DFT results

Crystal	System	Theory	Remark	Molecular adsorption energy (negative if bound) [eV]
clean Mo(110)	dicarbonyl(methylcyclopentadienyl)(nitrosyl)molybdenum adsorbed on a full inhibitor layer of (dimethylamino)trimethylsilane (bound by SiMe3(NMe2) → SiC5H14N* + ½ H2; 2.0 per nm²), 1.54 nm² of surface per supercell	rev-vdW-DF2//r2SCAN+rVV10	not checked against measurements; it binds more strongly between the inhibitors	-0.43